DFT results

time-dependent LDA predicts that EuCuCl4 in Fddd has a main EELS peak energy (TDDFT) of 20.1 eV.